LaThNiCuSi2 [P3m1, trigonal] was studied in r²SCAN, where its magnetization M equals 0.0 μB per atom.